Task: estimate the HSE06 + Boltzmann transport with a constant relaxation time result for Lu₃Ge₄ (Cmcm) (crystal structure from r²SCAN, cell edges a, b, c in order of increasing length) (remark: the same calculation in r2SCAN missed its lab check on Hall coefficients for a constant mean free path).
Answer: ordinary Hall coefficient R0 at 295 K in a weak field parallel to a (negative for electron-like carriers) 5.57 ×10⁻¹⁰ m³/C, low-field ordinary Hall constant at 295 K for a field applied along the b direction (positive if hole-like) 10.4 ×10⁻¹⁰ m³/C, RH (ordinary, B → 0, B ∥ c, T = 295 K, negative if electron-like) 8.44 ×10⁻¹⁰ m³/C and directional mean of the ordinary Hall coefficient for ωcτ ≪ 1 at 295 K (RH < 0 for electrons) 8.13 ×10⁻¹⁰ m³/C

Q: What does r2SCAN + Boltzmann transport with a constant mean free path give for indium monobismuthide (P4/nmm) (r2SCAN-optimized geometry) (remark: this method missed its lab check; without dispersion, so weakly bound layers or chains may lie too far apart; the mean Hall coefficient's sign depends on the scattering that is assumed; the bands' parts of the mean Hall coefficient nearly cancel, so unequal scattering could change even its sign)?
A: The ordinary Hall coefficient R0 at 295 K in a weak field parallel to a (negative for electron-like carriers) is 2.22 ×10⁻¹⁰ m³/C, the RH (ordinary, B → 0, B ∥ c, T = 295 K, negative if electron-like) is 10.8 ×10⁻¹⁰ m³/C and the directional mean of the ordinary Hall coefficient for ωcτ ≪ 1 at 295 K (RH < 0 for electrons) is 5.09 ×10⁻¹⁰ m³/C.